Simulation summary

compound, case, functional, remark, "infrared intensity (per cell, field normal to the surface) [km/mol]"
"Ru(0001), with a quarter layer of O in hcp hollows (2×2)", "band of the symmetric C-H stretch of CH3 bonded to Pt (3 modes per cell) at the reacting site after the step Pt(MeCp)Me3 → C9H15Pt* + H* (Pt(MeCp)Me3 dissociates at a C-H bond of the ring's methyl), lateral cell size 1.0 nm²", r²SCAN+rVV10, not checked against measurements; the product may have lower forms, 31